Computed values

According to HSE06 with spin–orbit coupling, p-type conduction in SrCu2F8 [I422] (remark: The holes are so heavy that they may hop rather than move in bands, which the calculation assumes) has a Seebeck coefficient at room temperature and a carrier concentration of 1e+18 cm⁻³ of 762 uV/K, a Seebeck coefficient at room temperature and a carrier concentration of 1e+19 cm⁻³ of 563 uV/K, a Seebeck coefficient at room temperature and a carrier concentration of 1e+20 cm⁻³ of 366 uV/K and a Seebeck coefficient at room temperature and a carrier concentration of 1e+21 cm⁻³ of 183 uV/K.
At the r²SCAN level, Fr2CuF8 [I4/mmm] shows an electron occupation of the 3d subshell per copper atom of 8.6, a copper 3d band centre (filled states only, valence band top at zero) of -4.20 eV, an electron occupation of the 2p subshell per fluorine atom of 5.4 and a fluorine 2p band centre (filled states only, valence band top at zero) of -2.34 eV.
At the r²SCAN level, ZrPbBiTeOx glass (Zr:Pb:Bi:Te = 29:23:17:31) (remark: a learned potential made the glass) shows a total dielectric constant (electronic + ionic) of 21.576.
At the r²SCAN level, VWCr2 [P4/mmm] shows a modulus of rigidity (G) of 86.1 GPa, an E of 225 GPa and an AU of 0.79.
According to r2SCAN+rVV10, wurtzite HgSe has an EFG Vzz (Hg) of 0.60 ×10²¹ V/m², an EFG asymmetry (Hg) of 0.00, a Hg NQCC (absolute value) of 5.59 MHz and a highest Hg NQR frequency of 2.79 MHz.
At the r2SCAN+rVV10 with HSE06 band edges level, a cubic Bi4Ge3O12(110)/rhombohedral ZnTiO3(10-14) stack (remark: this method missed its lab check) shows a conduction band offset of Bi4Ge3O12 with respect to ZnTiO3 of 0.12 eV.
At the r²SCAN level, Sr2Ga [Cmcm] shows a V/N of 40 A^3/atom.
According to r²SCAN, Tm5Ir4Ge10 [P4/mbm] has an EFG Vzz (Ir) of -9.53 ×10²¹ V/m², an EFG asymmetry (Ir) of 0.71, an Ir NQCC (absolute value) of 188 MHz and a highest Ir NQR frequency of 102 MHz.
According to r²SCAN, Ni2Ir [Immm] has a width of the photon-energy range with hyperbolic dispersion of 0.00 eV.
According to r2SCAN+rVV10, Sc3In3ZrSe8 [R-3m] has an EFG asymmetry (In) of 0.11.
At the HSE06 level, a configurationally random alloy of CdSi(As0.375P0.625)2 [I-42d] shows a calculated band-gap bowing of 0.30 eV.
At the r2SCAN+rVV10 shifted to the HSE06 gap level, CsTlRhCl6 [P312] shows a real part of the complex refractive index at 589 nm of 0.81 and a direct absorption coefficient at 589 nm of 11 per μm.
According to r2SCAN with spin–orbit coupling, TaNbCrMn [P4mm] has a Cr orbital moment for magnetization along the a axis of -0.010 μ_B and a Mn orbital moment for magnetization along the a axis of 0.012 μ_B.
At the r2SCAN with HSE06 band edges level, a tungsten dopant on a niobium site in Ba2AlNbO6 [Fm-3m] (remark: further charges may be stable) shows a zero-phonon line (ZPL) for hole capture at q = 0 of 3.80 eV, a relaxation energy for hole capture in charge state 0 of 0.97 eV, a mean phonon energy of the q → q + 1 hole-capture transition with q = 0 of 79 meV, an emission peak energy for radiative hole capture in charge state 0 of 2.82 eV and a PL FWHM (300 K, hole capture, initial charge 0) of 0.68 eV.
According to r²SCAN, Ba2IrF8 [C2/m] has an Ir NQCC (absolute value) of 767 MHz and a highest Ir NQR frequency of 406 MHz.
According to r²SCAN, Ca4C3S [P-1] has a free-carrier plasma frequency of 0.31 eV, a Fermi velocity vF (rms) of 2.22 ×10⁵ m/s, a minimum plasma frequency of 0.11 eV, a plasma frequency along the direction where it is highest of 0.48 eV and a resistivity–mean free path product along the best axis of 615 ×10⁻¹⁶ Ω m².